{"compound": "monoclinic Ru₂O₅", "space_group": "C2/m, monoclinic", "method": "WC", "computed band gap [eV]": 0.00}
{"compound": "Ba3SrSn2O8", "space_group": "Amm2", "method": "r2SCAN meta-GGA", "computed band gap [eV]": 3.44}
{"compound": "(100) orthorhombic Ti₃AuAl₂ surface", "space_group": "Cmmm, orthorhombic", "system": "7.8 Å film", "method": "HSE06 hybrid DFT", "computed band gap [eV]": 0.00}
{"compound": "(110) tetragonal TiNb₂Mo₃ surface", "space_group": "P4/mmm, tetragonal", "system": "9.0 Å film", "method": "GGA-PBEsol", "computed band gap [eV]": 0.00}
{"compound": "(112̄0) hexagonal CaVB₄ surface", "space_group": "P6/mmm, hexagonal", "system": "7.6 Å film", "method": "HSE06 hybrid DFT", "computed band gap [eV]": 0.00}
{"compound": "(100) tetragonal BaMg₂AgZn surface", "space_group": "I4mm, tetragonal", "system": "9.1 Å film", "method": "GGA-PBEsol", "computed band gap [eV]": 0.00}
{"compound": "(010) orthorhombic zinc diphosphide surface", "space_group": "Pna2₁, orthorhombic", "system": "5.1 Å film", "method": "GGA-PBEsol", "computed band gap [eV]": 0.00, "expt.": "bulk ZnP2 (β): band gap 1.6 eV (single crystal, direct, forbidden transition, E perpendicular to c, optical absorption)"}
{"compound": "CoNi2Sn4", "space_group": "C2/m", "system": "(001) surface, 5.0 Å film", "method": "GGA-PBEsol", "computed band gap [eV]": 0.00}
{"compound": "Al4CS4", "space_group": "Cmc21", "method": "HSE06 hybrid DFT", "computed band gap [eV]": 3.57}
{"compound": "tetragonal yttrium orthotantalate", "space_group": "I4₁/amd, tetragonal", "method": "HSE06 hybrid DFT", "computed band gap [eV]": 6.08, "expt.": "YTaO4 (phase not stated): optical gap 5.1 eV (undoped, absorption and luminescence spectra)"}
{"compound": "monoclinic Mg₂ZnTe₃", "space_group": "Cc, monoclinic", "method": "HSE06 hybrid DFT", "computed band gap [eV]": 2.85}
{"compound": "MgCdZn4P4", "space_group": "C2/m", "method": "HSE06 hybrid DFT", "computed band gap [eV]": 0.60}
{"compound": "Rb2Cs2Au8AsP3", "space_group": "C222", "method": "HSE06 hybrid DFT", "computed band gap [eV]": 1.80}
{"compound": "monoclinic yttrium sesquiselenide", "space_group": "C2/c, monoclinic", "method": "GW (G0W0 from PBE)", "computed band gap [eV]": 2.22}
{"compound": "D03 Fe₃Ge", "method": "HSE06 hybrid DFT", "computed band gap [eV]": 0.00}
{"compound": "monoclinic Sr₂AgAl", "space_group": "P2₁/m, monoclinic", "method": "HSE06 hybrid DFT", "computed band gap [eV]": 0.00}
{"compound": "tetragonal Yb₂NbAsO₈", "space_group": "I4̄m2, tetragonal", "method": "MGGAC", "remark": "4f levels left out", "computed band gap [eV]": 5.14}
{"compound": "CaNi2P4", "space_group": "Fddd", "method": "optPBE-vdW", "computed band gap [eV]": 0.00}
{"compound": "YPtAg", "space_group": "Cmcm", "system": "(010) surface, 19.0 Å film", "method": "rev-vdW-DF2", "computed band gap [eV]": 0.00}
{"compound": "(112̄0) hexagonal YHfPt₄Ga₂ surface", "space_group": "P6̄m2, hexagonal", "system": "10.7 Å film", "method": "r2SCAN meta-GGA", "computed band gap [eV]": 0.00}
{"compound": "(110) tetragonal Ti₃NbRu₄ surface", "space_group": "P4/mmm, tetragonal", "system": "10.8 Å film", "method": "HSE06 hybrid DFT", "computed band gap [eV]": 0.00}
{"compound": "Ir2Co3NiAl2", "space_group": "Pmmm", "method": "HSE06 hybrid DFT", "computed band gap [eV]": 0.00}
{"compound": "MgScPd6", "space_group": "P4/mmm", "method": "HSEsol", "computed band gap [eV]": 0.00}
{"compound": "(110) tetragonal V₅CoPt₄ surface", "space_group": "P4/mmm, tetragonal", "system": "5.6 Å film", "method": "HSE06 hybrid DFT", "computed band gap [eV]": 0.00}